Ti3Pd5 (space group #123), (110) in-plane biaxial strain of -0.8% | DFT (PBEsol) | atomic volume: 14.9 A^3/atom
InGeBi (space group #8) | BEEF-vdW | atomic volume: 27.9 A^3/atom
Zr2AsPTeSe (space group #8) | DFT (PBEsol) | atomic volume: 20.4 A^3/atom
GaAlAsSb (space group Pmc21) | DFT (PBEsol) | atomic volume: 25.7 A^3/atom
SrHfO3 (space group #63), (001) in-plane biaxial strain of +3% | DFT (PBEsol) | atomic volume: 13.9 A^3/atom
MgZnGa4O8 (space group F-43m) | PBEsol+D3(BJ) | atomic volume: 10.4 A^3/atom
CsRbAu2F8 (space group Imm2) | DFT (r2SCAN) | atomic volume: 18.0 A^3/atom
NaTaF6 (space group Fm-3m) | hybrid DFT (HSE06) | atomic volume: 18.6 A^3/atom
Cd2OS (space group I-42d) | MACE-MPA-0+D3(BJ) (machine-learned potential) | atomic volume: 20.4 A^3/atom
Nb4CN3 (space group Pm) | TM | atomic volume: 11.9 A^3/atom
Pb5SnS5Te (space group #156), (11-20) in-plane biaxial strain of -3% | r2SCAN+rVV10 | atomic volume: 27.2 A^3/atom
Nb4Pd (space group #69) | DFT (r2SCAN) | atomic volume: 17.3 A^3/atom
BaSrCaMoO6 (space group #216) | DFT (PBEsol) | atomic volume: 14.2 A^3/atom
ScGaAlN3 (space group #107), (110) in-plane biaxial strain of +4.5% | hybrid DFT (HSE06) | atomic volume: 10.3 A^3/atom
Ga2PBi (space group #122) | HSEsol | atomic volume: 24.7 A^3/atom
Rb2BiSbO4 (space group C2) | DFT (PBEsol) | atomic volume: 20.8 A^3/atom
Ti4TaCo3 (space group #123) | r2SCAN+rVV10 | atomic volume: 13.9 A^3/atom
Pb4Ge3Si3 (space group Imm2) | DFT (r2SCAN) | atomic volume: 28.7 A^3/atom
W2VSi2 (space group #127) | DFT (r2SCAN) | atomic volume: 13.9 A^3/atom
BiSbF6 (space group #38) | DFT (r2SCAN) | atomic volume: 13.9 A^3/atom
MgMnPt2 (space group #47) | hybrid DFT (HSE06) | atomic volume: 15.4 A^3/atom
Cs3Rb3H3BrCl2 (space group #8) | vdW-DF3-opt1 | atomic volume: 33.4 A^3/atom
SrPbSeO6 (space group #149) | optB86b-vdW | atomic volume: 14.5 A^3/atom
NbTiN (space group #129) | vdW-DF3-opt2 | atomic volume: 12.9 A^3/atom
CsLuS2 (space group P63/mmc) | rMS-RPBEl | atomic volume: 28.7 A^3/atom
TiZrGe (space group I4/mmm) | MACE-MPA-0 (machine-learned potential) | atomic volume: 18.5 A^3/atom
Eu2Pd4AsP3 (space group #38) | hybrid DFT (HSE06) | atomic volume: 17.7 A^3/atom
InGa3Sb2As2 (space group #6) | DFT (PBEsol) | atomic volume: 26.9 A^3/atom
HfCo2Au (space group #123) | PET-OMat-S (machine-learned potential) | atomic volume: 14.4 A^3/atom
Ag6S2Se (space group I4/mmm) | DFT (PBEsol) | atomic volume: 19.5 A^3/atom
ZrSe2 (space group #166), (0001) in-plane biaxial strain of +1.5% | r2SCAN+D3(BJ) | atomic volume: 26.8 A^3/atom
La4O4TeS (space group Cmmm) | DFT (r2SCAN) | atomic volume: 21.2 A^3/atom